Simulation summary

Within r2SCAN+U+rVV10, KCo2PdCl8 (potassium cobalt palladium chloride) (space group P-1) is found to have a formation energy relative to the convex hull of 103 meV/atom and a D_calc of 3.17 g/cm³.